DFT results

- BrGaSe [Pnma]: HSE06 computed electronic band gap 3.19 eV
- Ga2In2O7Zn [P6_3/mmc]: HSE06 computed electronic band gap 0.00 eV; vs measured: Ga2In2O7Zn (amorphous): band gap = 3.3 eV (film, nominal composition from sputtering target)
- Ag2AlBS4 [P222_1]: HSE06 computed electronic band gap 3.11 eV
- HNaTe [P2_1/m]: HSE06 computed electronic band gap 2.95 eV
- Se2Th [P2_1/m]: HSE06 computed electronic band gap 2.76 eV
- C2CsCu [P4_2/mmc]: HSE06 computed electronic band gap 2.75 eV
- BeNi2Ti [Fm-3m]: PBE computed electronic band gap 0.00 eV
- In2Rh [P4/mmm]: r2SCAN computed electronic band gap 0.00 eV
- In2MgP4Sn [I-4]: G0W0 with spin-orbit coupling computed electronic band gap 1.70 eV
- CsAsF6 [R-3]: HSE06 computed electronic band gap 8.36 eV
- Dy3GaO6 [Cmc2_1]: HSE06 (remark: 4f levels left out) computed electronic band gap 5.33 eV
- CsLiCl2 [P4/nmm]: r2SCAN+rVV10 computed electronic band gap 5.92 eV
- F2S8Sn [P1]: HSE06 computed electronic band gap 3.21 eV
- BaO8Tl4V2 [Cmc2_1]: r2SCAN+rVV10 computed electronic band gap 3.00 eV
- MgPd4PtSe [P4/mmm]: PBEsol computed electronic band gap 0.00 eV
- BBe2N5W2 [R3m]: r2SCAN computed electronic band gap 1.64 eV